According to DFT (PBEsol), NbIrCo2 (space group Amm2) (+1% uniaxial strain along [010]) has a density of states within about 0.2 eV of the Fermi energy of 0.822 states/eV per atom, an elastic strain energy of 1.424 meV per atom and a uniaxial tensile stress (negative in compression) of 3.773 GPa.